Crystal  Space group  System  Functional  Remark  net unpaired spin inside the atomic Voronoi polyhedron [electrons]
monoclinic HfO2  P21/c  Al on Hf's site next to W on Hf's site, charge -2, spin 3/2, about C1 symmetry, nucleus: W with 6 O at 2.02 to 2.23 Å, part of the defect and with the most spin  PBEsol on HSE06 geometries  -  2.076
4H-SiC  P63mc  F on C's site next to Mg on Si's site, 4H polytype, charge 0, spin 1/2, on the hexagonal site of C and the quasi-cubic site of Si, about C1 symmetry, nucleus: Si with 4 C at 1.86 to 1.89 Å, 2.93 Å from the atom with the most spin  DD-PBE0 on HSE06 geometries  this charge is never the stable one  0.019